Simulation summary

Task: estimate the ωB97M-V/C-PCM//B3LYP-D4 result for F⁻-induced Si–O bond scission in the SiO<sub>2</sub> model cluster SiF<sub>3</sub>-OSiH<sub>3</sub> in water (associative pathway, 2 additional explicit waters, etchant concentration 1 mol/L) (remark: this method missed its lab check).
Answer: Δ‡G at 25 °C (greatest increase from the reactants or any preceding local minimum) 48.6 kJ/mol and log₁₀(k<sub>TST</sub>/s⁻¹) per bond (25 °C, [etchant] = 1 M) 4.3

Task: estimate the ωB97M-V/SMD//B3LYP-D4 result for the oxidation of the Ge–Si bond in the SiGe cluster model GeH<sub>2</sub>(SiH<sub>3</sub>)-SiH<sub>3</sub> by H<sub>2</sub>O<sub>2</sub> in aqueous solution (1 further explicit water, etchant at 1 mol/L, an alternative to the lowest path found, one-step oxidation) (remark: this method missed its lab check; ωB97M-V's barriers for Ge and SiGe are far above those from measured etch rates).
Answer: Δ‡G at 25 °C (greatest increase from the reactants or any preceding local minimum) 141.5 kJ/mol

Q: What does ωB97M-V/SMD//B3LYP-D4 give for Ti-O bond breaking by H<sub>2</sub>O<sub>2</sub>(aq), without O-O scission, in TiO<sub>2</sub> modeled as a Ti(OH)<sub>2</sub>F-OTi(OH)<sub>3</sub> cluster (microsolvated by 3 additional H2O, etchant at 1 M, associative route (new group binds the metal first), not the lowest identified) (remark: this method missed its lab check; the metal has fewer neighbors than in many solids, so may react far more easily than its film; the metal may hold too few waters; ωB97M-V's barriers on metals are below measured ones; forms with a further bridge, which can be much lower, were left out)?
A: The Δ‡G at 25 °C (greatest increase from the reactants or any preceding local minimum) is 50.8 kJ/mol.

Q: What does LC-ωPBE-D3(BJ)/SMD//B3LYP-D4 give for the aqueous cleavage of the Si-O bond of Si(OSiH3)2(CH3)-OSiH3 (a cluster model of a low-k organosilicate) by HF with H3O⁺ (3 further explicit waters, etchant at 1 mol/L, its parts already together, associative path) (remark: this method missed its lab check)?
A: The Δ‡G at 25 °C (greatest increase from the reactants or any preceding local minimum) is 89.2 kJ/mol and the log10 of the per-bond transition state theory rate in s⁻¹ at 25 °C with 1 M preformed etchant complex is -2.8.

Task: estimate the r²SCAN-D4/SMD//B3LYP-D4 result for the splitting of Ge(OH)<sub>3</sub>-OSiH<sub>3</sub> (model cluster for the oxide of SiGe) at its Ge–O bond with OH⁻ as the etchant in aqueous medium (no further explicit waters, etchant at 1 mol/L, associative path) (remark: this method missed its lab check; with so few waters the barrier may be far off).
Answer: Δ‡G at 25 °C (greatest increase from the reactants or any preceding local minimum) 42.5 kJ/mol and log₁₀(k<sub>TST</sub>/s⁻¹) per bond (25 °C, [etchant] = 1 M) 5.3

Task: estimate the ωB97M-V/SMD//B3LYP-D4 result for Si–Si bond scission by OH⁻ in water for the silicon model cluster SiF<sub>3</sub>–SiH<sub>2</sub>F (associative pathway, 3 additional explicit waters, etchant concentration 1 mol/L) (remark: this method missed its lab check).
Answer: Δ‡G at 25 °C (greatest increase from the reactants or any preceding local minimum) 76.4 kJ/mol and log₁₀(k<sub>TST</sub>/s⁻¹) per bond (25 °C, [etchant] = 1 M) -0.6

Q: What does ωB97M-V/SMD//B3LYP-D4 give for the aqueous cleavage of the Ga-As bond of Ga(OH)2(H2O)-AsH2 (a cluster model of GaAs) by HF (4 further explicit waters, etchant at 1 mol/L, a path on which the metal first binds the new group) (remark: this method missed its lab check; the metal has fewer neighbors than in many solids, so may react far more easily than its film; the metal may hold too few waters; ωB97M-V's barriers on metals are below measured ones)?
A: The Δ‡G at 25 °C (greatest increase from the reactants or any preceding local minimum) is 81.5 kJ/mol and the log₁₀(k<sub>TST</sub>/s⁻¹) per bond (25 °C, [etchant] = 1 M) is -1.5.

Q: What does r²SCAN-D4/SMD//B3LYP-D4 give for Cd-Te bond breaking by HF(aq) in CdTe modeled as a Cd(OH)(H<sub>2</sub>O)<sub>2</sub>-TeH cluster (3 extra explicit H2O, [etchant] = 1 M, incoming ligand coordinates to the metal first) (remark: this method missed its lab check; the metal has fewer neighbors than in many solids, so may react far more easily than its film; the metal may hold too few waters; ωB97M-V's barriers on metals are below measured ones)?
A: The Δ‡G at 25 °C (greatest increase from the reactants or any preceding local minimum) is 69.2 kJ/mol and the log₁₀(k<sub>TST</sub>/s⁻¹) per bond (25 °C, [etchant] = 1 M) is 0.7.